Relaxed structures from a DFT study of interstitial Na at the threading screw (c-type) dislocation in AlN (P63mc)

They can include metastable forms and reference structures, such as a clean host or a free molecule. Learned potentials proposed many of the starting structures, and made any amorphous part.

The defect in the dipole's cell (Al336N336Na, charge -1), relaxed in r2SCAN:
673
Lattice="17.0646 -18.8737 2.4891 20.2065 18.8737 -2.4891 0 0 9.9566" pbc="T T T"
N 26.646 11.698 -1.406
N 17.387 11.659 -1.316
N 15.85 14.315 -1.272
N 20.468 11.687 -1.189
N 23.556 11.702 -1.223
N 18.921 14.394 -1.065
Al 14.23 9.878 -1.024
N 22.014 14.404 -1.024
Al 26.668 9.893 -0.866
Al 15.802 7.215 -0.826
Al 25.105 7.207 -0.753
Al 17.357 9.868 -0.76
Al 15.799 12.519 -0.813
N 20.46 17.104 -0.756
Al 23.56 9.894 -0.684
Al 25.121 12.585 -0.661
Al 17.349 4.499 -0.564
Al 18.904 7.18 -0.65
Al 22.01 7.185 -0.627
Al 20.458 9.879 -0.646
Al 18.907 12.571 -0.602
Al 22.013 12.583 -0.555
Al 20.456 4.49 -0.482
Al 23.569 4.487 -0.546
Al 17.347 15.253 -0.465
Al 20.46 15.273 -0.356
N 34.362 1.816 -0.189
N 4.911 4.506 -0.094
Al 1.799 0.887 0.122
Al 4.897 0.887 0.111
N 7.978 4.614 0.102
Al 14.115 -0.917 0.197
Al 26.524 -0.95 0.159
Al 35.954 0.886 0.185
N 9.333 2.076 0.181
Al 7.94 0.93 0.262
N 31.185 1.844 0.322
N 32.857 4.542 0.265
Al 32.807 0.907 0.405
N 9.597 7.204 0.399
Al 15.769 -3.574 0.493
Al 6.452 3.598 0.493
N 11.159 9.891 0.532
N 11.068 -4.49 0.611
N 29.78 -4.543 0.649
Al 29.567 -1.449 0.559
N 11.157 4.501 0.588
Al 11.064 1.505 0.678
N 29.714 4.548 0.698
Al 28.059 -3.799 0.841
Al 12.667 -3.518 0.831
Al 7.978 6.351 0.809
N 12.709 7.199 0.756
Al 26.595 -6.359 0.858
Al 9.446 3.774 0.888
N 28.182 7.219 0.884
N 14.259 9.89 0.878
N 12.873 1.962 1.038
Al 31.322 3.624 0.995
N 26.631 9.894 1.034
N 7.982 -4.474 1.07
N 31.388 -1.929 1.138
N 28.095 1.89 1.079
N 26.581 4.548 1.094
N 14.281 4.551 1.092
N 15.817 7.203 1.075
N 25.066 7.215 1.143
N 17.371 9.877 1.138
N 15.829 12.549 1.081
Al 11.135 -6.274 1.192
N 9.565 -1.727 1.237
Al 11.117 6.303 1.165
N 18.903 7.173 1.249
N 23.537 9.907 1.215
N 25.093 12.605 1.241
Al 9.573 -8.976 1.333
Al 29.735 -6.305 1.264
N 17.345 4.469 1.335
Al 29.774 6.315 1.304
N 21.992 7.185 1.274
Al 12.671 8.995 1.312
N 20.454 9.889 1.254
N 18.917 12.592 1.298
N 22.002 12.604 1.344
N 4.906 -4.468 1.364
N 20.441 4.469 1.419
N 23.534 4.479 1.356
N 17.38 15.289 1.435
Al 9.568 -3.609 1.524
N 6.433 -1.768 1.545
N 25.085 1.771 1.525
Al 28.171 3.677 1.541
Al 28.22 8.999 1.477
Al 14.218 11.679 1.476
N 20.464 15.302 1.543
Al 8.019 -6.29 1.564
Al 31.316 -3.66 1.616
N 15.768 1.748 1.572
N 21.987 1.767 1.647
Al 12.704 3.682 1.558
Al 14.236 6.341 1.572
Al 26.646 6.328 1.635
Al 15.788 8.997 1.622
N 3.356 -1.767 1.694
N 34.401 -1.772 1.701
Al 29.566 1.045 1.739
N 18.879 1.766 1.653
Al 25.102 8.996 1.722
Al 26.655 11.661 1.678
Al 17.337 6.29 1.809
Al 23.555 6.29 1.848
Al 18.903 8.972 1.803
Al 22.006 8.983 1.837
Al 17.361 11.654 1.763
Al 15.823 14.294 1.765
Al 6.473 -3.603 1.933
Al 15.774 3.605 1.908
Al 25.111 3.601 1.923
Al 20.45 6.283 1.904
Al 20.458 11.675 1.887
Al 23.559 11.687 1.856
N 26.43 -0.952 2.007
N 17.293 -0.929 1.979
N 20.401 -0.926 1.953
N 23.471 -0.938 1.954
N 1.796 0.926 2.023
N 4.9 0.934 2.016
Al 18.913 14.362 2.016
Al 3.363 -3.598 2.099
N 14.09 -0.974 2.117
N 29.189 -0.666 2.075
N 7.946 0.947 2.127
Al 26.645 0.881 2.138
N 35.952 0.933 2.081
Al 18.888 3.596 2.061
Al 22.002 3.593 2.064
Al 22.014 14.376 2.054
N 18.866 -3.612 2.245
N 21.975 -3.621 2.245
Al 7.885 -0.879 2.238
Al 10.672 -0.705 2.215
Al 14.139 0.948 2.184
Al 32.742 -0.977 2.316
Al 17.319 0.91 2.325
Al 20.439 0.907 2.342
Al 23.554 0.902 2.302
N 32.806 0.93 2.301
Al 20.474 17.07 2.316
N 18.866 -14.375 2.358
N 20.426 -6.3 2.427
N 15.751 -3.613 2.388
N 25.085 -3.641 2.369
Al 1.805 -0.907 2.408
Al 4.897 -0.907 2.358
Al 35.959 -0.907 2.413
N 10.977 1.012 2.445
N 6.471 3.623 2.399
N 15.747 -14.37 2.468
N 17.316 -11.684 2.536
N 20.424 -11.681 2.495
N 18.873 -8.989 2.524
N 21.977 -8.984 2.547
N 17.319 -6.295 2.492
N 23.539 -6.317 2.508
N 23.52 -11.65 2.606
N 15.772 -8.991 2.646
Al 18.861 -1.781 2.648
Al 21.951 -1.786 2.645
N 14.212 -11.658 2.722
N 25.098 -9.004 2.722
N 14.211 -6.329 2.699
N 12.638 -3.672 2.736
N 28.187 -3.712 2.676
Al 15.739 -1.764 2.724
Al 24.992 -1.794 2.731
Al 3.35 1.784 2.7
N 9.55 3.7 2.747
N 8.023 6.327 2.709
N 26.646 -6.337 2.755
Al 27.982 -1.819 2.82
Al 6.433 1.789 2.79
Al 17.316 -15.293 2.913
Al 20.419 -15.293 2.877
N 12.649 -8.975 2.905
Al 20.425 -4.48 2.894
Al 34.394 1.761 2.871
N 31.353 3.788 2.865
N 11.087 -11.654 3.025
Al 17.328 -4.475 2.962
Al 23.526 -4.493 2.959
Al 4.905 4.487 2.982
Al 14.212 -15.288 3.106
Al 18.874 -12.595 3.052
Al 21.968 -12.586 3.089
Al 20.425 -9.887 3.111
Al 18.881 -7.183 3.069
Al 21.974 -7.18 3.084
N 11.087 -6.289 3.093
Al 9.489 1.857 3.056
N 11.158 6.277 3.065
Al 15.775 -12.59 3.167
Al 17.334 -9.894 3.158
Al 23.513 -9.871 3.218
N 9.537 -8.972 3.231
Al 15.793 -7.196 3.202
N 29.791 -6.264 3.167
Al 14.244 -4.53 3.181
Al 26.616 -4.511 3.221
Al 7.974 4.526 3.234
N 29.739 6.332 3.202
N 12.711 8.968 3.212
Al 14.235 -9.875 3.347
Al 25.07 -7.199 3.254
Al 12.727 -1.95 3.321
Al 32.929 4.583 3.329
Al 12.68 -12.558 3.422
N 9.426 -3.714 3.393
Al 31.376 2.046 3.433
N 28.065 3.781 3.424
N 28.192 9.011 3.376
N 14.271 11.667 3.373
Al 26.634 -9.874 3.465
Al 12.683 -7.189 3.491
N 7.959 -6.317 3.465
N 29.677 1.569 3.469
N 12.67 3.527 3.455
N 14.25 6.27 3.466
N 26.6 6.361 3.533
Al 9.565 7.194 3.469
N 15.812 8.971 3.521
Al 11.126 -9.877 3.644
Al 28.188 -7.178 3.562
N 31.394 -3.549 3.555
N 25.08 9.012 3.621
Al 11.125 9.89 3.611
N 26.638 11.684 3.578
Al 11.103 -4.504 3.678
Al 29.711 -4.45 3.739
Al 11.074 4.499 3.687
N 17.35 6.265 3.707
N 18.916 8.964 3.702
N 22.003 8.983 3.738
N 17.389 11.654 3.657
N 15.868 14.331 3.654
N 6.432 -3.568 3.842
N 10.964 -1.361 3.809
N 15.787 3.562 3.799
N 25.069 3.58 3.83
Al 29.754 4.514 3.762
N 20.448 6.267 3.804
N 23.535 6.28 3.75
Al 12.663 7.189 3.846
N 20.469 11.684 3.788
N 23.554 11.706 3.756
Al 9.569 -7.197 3.851
N 18.934 14.382 3.915
N 3.346 -3.567 3.998
N 26.627 0.867 4.016
N 18.887 3.571 3.959
N 21.983 3.57 3.963
Al 28.213 7.213 3.955
Al 14.226 9.878 3.957
N 22.022 14.404 3.954
N 7.904 -0.86 4.085
N 14.128 0.868 4.098
Al 14.2 4.487 4.147
Al 26.662 9.886 4.116
Al 7.971 -4.586 4.187
Al 9.289 -2.046 4.217
N 32.89 -0.884 4.248
Na 29.727 -0.496 4.197
N 17.311 0.878 4.217
N 20.431 0.879 4.241
N 23.537 0.872 4.203
Al 28.07 2.041 4.158
Al 26.601 4.597 4.206
Al 15.779 7.185 4.152
Al 25.086 7.227 4.228
Al 17.35 9.859 4.217
Al 15.81 12.526 4.156
N 20.498 17.104 4.217
N 1.81 -0.873 4.306
N 4.886 -0.872 4.256
N 36.004 -0.86 4.306
Al 12.464 1.767 4.253
Al 18.893 7.175 4.326
Al 20.454 9.877 4.332
Al 23.553 9.9 4.296
Al 25.121 12.587 4.318
Al 4.907 -4.498 4.443
Al 17.319 4.489 4.411
Al 23.547 4.493 4.435
Al 21.999 7.187 4.352
Al 18.911 12.563 4.379
Al 22.013 12.584 4.424
N 18.885 -1.811 4.546
N 21.984 -1.816 4.545
Al 20.441 4.488 4.496
Al 17.37 15.249 4.508
N 15.803 -1.82 4.618
N 25.082 -1.826 4.632
N 3.374 1.811 4.601
Al 15.713 1.803 4.592
Al 25.127 1.789 4.608
Al 20.472 15.272 4.62
Al 31.687 -2.107 4.724
N 28.142 -1.976 4.691
Al 6.437 -1.803 4.683
Al 34.474 -1.806 4.725
N 6.513 1.811 4.691
Al 18.873 1.804 4.722
Al 22.001 1.8 4.722
N 17.317 -15.261 4.813
N 20.425 -15.262 4.778
N 20.436 -4.502 4.794
Al 3.357 -1.805 4.779
N 34.413 1.822 4.775
N 17.33 -4.503 4.861
N 23.553 -4.516 4.861
N 9.691 1.858 4.912
N 4.934 4.497 4.884
N 14.209 -15.258 5.003
N 18.877 -12.578 4.953
N 21.984 -12.572 4.99
N 20.434 -9.885 5.012
N 18.883 -7.194 4.969
N 21.991 -7.193 4.984
Al 20.44 -0.884 5.033
Al 23.541 -0.88 5.049
N 15.766 -12.57 5.067
N 17.33 -9.893 5.058
N 23.54 -9.88 5.117
N 15.791 -7.217 5.1
N 14.268 -4.606 5.076
N 26.676 -4.553 5.112
Al 26.713 -0.954 5.09
Al 17.349 -0.88 5.052
Al 1.815 0.889 5.101
Al 4.932 0.884 5.099
N 8.053 4.514 5.124
Al 17.307 -17.091 5.222
N 14.219 -9.858 5.245
N 25.105 -7.216 5.151
N 12.914 -2.068 5.153
Al 14.309 -0.922 5.225
Al 8.124 0.924 5.191
Al 35.98 0.892 5.169
N 32.908 4.623 5.23
N 12.675 -12.5 5.313
Al 18.892 -3.576 5.324
Al 21.994 -3.581 5.321
N 31.464 2.09 5.292
Al 18.874 -14.393 5.436
N 26.67 -9.891 5.363
N 12.652 -7.191 5.393
Al 25.099 -3.59 5.447
Al 32.875 0.956 5.402
N 9.609 7.188 5.367
Al 15.777 -14.391 5.546
N 11.096 -9.866 5.543
N 28.242 -7.208 5.459
Al 20.437 -6.276 5.506
Al 15.796 -3.59 5.454
Al 6.475 3.581 5.487
N 11.157 9.87 5.509
Al 17.335 -11.692 5.614
Al 20.426 -11.686 5.574
Al 18.885 -8.983 5.602
Al 21.977 -8.976 5.628
Al 17.345 -6.28 5.567
Al 23.538 -6.283 5.591
N 11.091 -4.491 5.576
N 29.84 -4.492 5.636
N 11.177 4.499 5.58
Al 23.512 -11.67 5.694
Al 15.803 -8.99 5.727
Al 11.188 -1.492 5.658
N 29.736 4.549 5.677
N 12.705 7.184 5.742
Al 14.25 -11.65 5.8
Al 25.08 -8.991 5.801
N 9.541 -7.185 5.751
Al 14.273 -6.338 5.793
Al 26.637 -6.303 5.825
Al 28.179 -3.523 5.769
Al 9.577 3.53 5.808
Al 8.016 6.294 5.78
Al 12.803 -3.763 5.865
N 28.181 7.232 5.856
N 14.264 9.871 5.855
Al 12.683 -8.981 5.982
N 9.377 -1.951 6.028
Al 29.799 1.395 6.023
N 28.037 1.979 6.01
Al 31.409 3.764 6.016
N 14.268 4.482 6.029
N 15.812 7.18 6.047
N 26.641 9.916 6.015
Al 11.126 -11.663 6.106
N 7.97 -4.54 6.09
N 26.588 4.573 6.104
N 25.068 7.228 6.126
N 17.378 9.856 6.114
N 15.863 12.509 6.053
Al 11.133 -6.291 6.157
Al 29.734 -6.278 6.234
N 12.683 1.739 6.194
Al 11.113 6.283 6.155
N 18.907 7.167 6.227
N 20.459 9.886 6.233
N 23.542 9.913 6.195
N 25.105 12.617 6.217
Al 9.575 -8.98 6.309
N 4.908 -4.463 6.343
N 17.346 4.471 6.313
N 23.539 4.474 6.335
Al 29.774 6.331 6.265
N 21.995 7.184 6.253
Al 12.673 8.981 6.29
N 18.927 12.582 6.279
N 22.011 12.606 6.323
N 20.447 4.467 6.397
Al 14.235 11.661 6.444
N 17.392 15.274 6.414
Al 9.548 -3.67 6.549
N 31.58 -1.901 6.526
N 25.118 1.741 6.515
N 15.817 1.774 6.496
Al 12.681 3.619 6.486
Al 14.231 6.296 6.526
Al 28.226 9.011 6.455
N 20.477 15.3 6.519
Al 8.014 -6.332 6.567
N 34.535 -1.785 6.624
N 6.485 -1.739 6.579
N 18.898 1.768 6.624
N 22.005 1.763 6.625
Al 28.176 3.707 6.56
Al 26.649 6.35 6.625
Al 15.789 8.979 6.595
Al 31.347 -3.74 6.715
N 3.38 -1.763 6.68
Al 25.109 9.011 6.703
Al 17.375 11.631 6.742
Al 26.679 11.695 6.656
Al 17.339 6.288 6.786
Al 23.56 6.289 6.826
Al 18.909 8.965 6.782
Al 22.012 8.984 6.816
Al 23.57 11.694 6.834
Al 15.866 14.243 6.789
Al 6.48 -3.598 6.912
N 20.442 -0.926 6.932
N 23.556 -0.935 6.943
Al 15.78 3.608 6.885
Al 25.119 3.591 6.895
Al 20.454 6.281 6.882
Al 20.468 11.673 6.867
N 26.764 -1.02 7.019
N 17.343 -0.929 6.957
N 1.817 0.928 7.002
N 4.942 0.935 6.995
Al 18.894 3.597 7.036
Al 22.008 3.591 7.043
Al 18.925 14.359 6.989
Al 22.027 14.378 7.031
N 17.319 -17.058 7.124
Al 3.371 -3.595 7.081
N 14.303 -0.936 7.089
Al 30.266 -0.599 7.139
Al 26.73 0.896 7.113
N 35.973 0.929 7.073
N 8.15 0.981 7.113
N 18.885 -3.611 7.225
N 21.996 -3.621 7.22
Al 8.117 -0.941 7.184
Al 11.572 0.728 7.18
Al 14.364 0.89 7.197
N 18.878 -14.375 7.337
N 25.113 -3.645 7.342
Al 4.939 -0.904 7.341
Al 17.358 0.912 7.298
Al 20.457 0.908 7.32
Al 23.576 0.905 7.291
N 32.87 0.914 7.265
Al 20.488 17.063 7.303
N 15.765 -14.362 7.447
N 20.435 -6.301 7.405
N 15.776 -3.616 7.359
N 11.277 -0.988 7.415
Al 1.833 -0.906 7.39
Al 33.064 -0.922 7.368
Al 36.029 -0.912 7.413
N 6.49 3.619 7.382
N 17.325 -11.68 7.515
N 20.435 -11.685 7.475
N 18.88 -8.99 7.503
N 21.987 -8.993 7.527
N 17.33 -6.297 7.467
N 23.548 -6.314 7.49
N 23.543 -11.682 7.59
N 15.78 -8.981 7.627
Al 18.895 -1.781 7.629
Al 21.999 -1.786 7.619
N 14.231 -11.63 7.7
N 25.102 -9.014 7.697
N 26.659 -6.36 7.714
N 14.229 -6.314 7.693
N 12.698 -3.687 7.724
N 28.236 -3.719 7.679
Al 15.815 -1.781 7.745
Al 25.121 -1.788 7.664
Al 3.373 1.785 7.675
Al 6.503 1.771 7.725
N 9.606 3.681 7.713
N 8.034 6.334 7.672
Al 17.328 -15.289 7.892
Al 20.433 -15.294 7.855
N 12.653 -8.965 7.882
Al 17.344 -4.479 7.937
Al 20.44 -4.479 7.872
Al 23.542 -4.485 7.941
N 29.72 1.167 7.92
Al 34.408 1.78 7.865
N 31.33 3.709 7.908
Al 18.882 -12.595 8.032
N 11.097 -11.638 8.009
Al 18.888 -7.183 8.047
Al 12.758 -1.842 8.023
Al 4.915 4.479 7.963
Al 14.224 -15.272 8.071
Al 15.782 -12.582 8.144
Al 21.979 -12.596 8.071
Al 17.339 -9.891 8.138
Al 20.431 -9.89 8.09
Al 21.982 -7.184 8.062
N 11.092 -6.264 8.058
N 29.784 -6.324 8.136
N 11.161 6.296 8.056
Al 23.524 -9.891 8.194
N 9.541 -8.952 8.21
Al 15.804 -7.19 8.189
Al 25.076 -7.208 8.224
Al 14.275 -4.513 8.208
Al 26.628 -4.541 8.155
Al 28.178 -1.961 8.193
Al 8.001 4.537 8.163
N 29.738 6.326 8.166
N 12.713 8.977 8.19
Al 14.243 -9.858 8.328
Al 9.517 1.959 8.303
Al 32.917 4.542 8.334
N 14.269 11.661 8.346
Al 12.707 -12.513 8.406
Al 26.633 -9.893 8.44
N 9.58 -3.511 8.447
Al 31.268 1.907 8.384
N 28.162 3.634 8.448
N 12.822 3.724 8.356
N 14.29 6.325 8.427
N 28.194 9.007 8.354
Al 12.687 -7.177 8.464
Al 28.183 -7.205 8.542
N 7.999 -6.258 8.462
N 31.455 -3.814 8.545
N 26.63 6.319 8.518
Al 9.565 7.195 8.453
N 15.823 8.987 8.496
Al 11.128 -9.862 8.624
Al 11.144 4.511 8.645
N 25.091 9.002 8.599
Al 11.121 9.88 8.589
Al 11.177 -4.485 8.674
Al 29.749 -4.542 8.727
N 29.931 -1.409 8.709
N 17.363 6.274 8.689
N 23.546 6.274 8.726
N 18.921 8.967 8.682
N 22.007 8.981 8.716
Al 9.587 -7.176 8.842
N 6.463 -3.553 8.803
N 11.28 1.379 8.78
N 15.817 3.576 8.795
N 25.088 3.563 8.791
Al 29.768 4.537 8.763
N 20.457 6.269 8.782
Al 12.679 7.202 8.812
N 18.906 3.571 8.935
N 21.998 3.569 8.942
Al 28.22 7.211 8.942
N 3.365 -3.567 8.979
N 26.677 0.827 9.013
N 14.34 0.871 9.044
Al 8.053 -4.477 9.144
N 8.126 -0.858 9.099
Al 28.317 1.819 9.133
Al 14.281 4.592 9.145
N 4.942 -0.871 9.233
N 32.995 -0.896 9.215
N 17.363 0.878 9.197
N 20.449 0.878 9.219
N 23.554 0.871 9.187
Al 12.959 2.057 9.183
Al 26.653 4.524 9.168
Al 31.567 -2.066 9.25
Al 9.796 -1.757 9.255
N 1.827 -0.877 9.288
N 36.011 -0.882 9.312
Al 4.937 -4.486 9.419
N 25.013 -1.857 9.546
N 18.853 -1.81 9.528
N 21.953 -1.823 9.514
Al 6.544 -1.796 9.598
N 15.721 -1.805 9.646
N 3.349 1.813 9.574
N 6.438 1.827 9.621
Al 15.817 1.809 9.632
Al 25.162 1.79 9.579
Al 18.905 1.806 9.708
Al 22.016 1.801 9.703
N 17.321 -15.259 9.792
N 20.435 -15.261 9.755
N 17.303 -4.496 9.839
N 20.419 -4.503 9.772
N 23.528 -4.523 9.841
Al 3.391 -1.803 9.75
Al 34.465 -1.831 9.763
N 18.876 -12.576 9.931
N 18.87 -7.191 9.948
N 12.538 -1.847 9.881
N 14.206 -15.256 9.972
N 15.763 -12.569 10.045
N 21.986 -12.579 9.97
N 17.32 -9.885 10.038
N 20.428 -9.887 9.99
N 21.978 -7.198 9.961
N 26.585 -4.656 10.049
N 27.886 -2.147 10.005
Al 17.309 -0.878 10.042
Al 20.418 -0.886 10.009
Al 23.503 -0.893 10.009
N 23.531 -9.89 10.091
N 15.764 -7.19 10.086
N 25.079 -7.247 10.123
N 14.186 -4.506 10.099
Al 17.324 -17.087 10.202
N 14.21 -9.861 10.227
N 12.664 -12.53 10.303
N 26.664 -9.896 10.343
Al 18.874 -3.576 10.302
Al 21.976 -3.583 10.3
Al 18.878 -14.392 10.414
N 12.638 -7.182 10.362
N 28.224 -7.222 10.447
Al 25.073 -3.603 10.417
Al 15.775 -14.389 10.522
N 11.094 -9.865 10.522
Al 17.331 -6.273 10.549
Al 20.427 -6.276 10.483
Al 17.331 -11.688 10.593
Al 20.426 -11.688 10.551
Al 18.879 -8.981 10.581
Al 21.972 -8.979 10.604
Al 23.525 -6.291 10.564
Al 23.514 -11.676 10.664
Al 15.789 -8.977 10.707
N 9.543 -7.177 10.738
Al 14.242 -11.659 10.783
Al 25.067 -9.008 10.778
Al 14.23 -6.284 10.765
Al 12.679 -8.972 10.961
Al 11.124 -11.663 11.083
N 17.299 -17.061 12.102
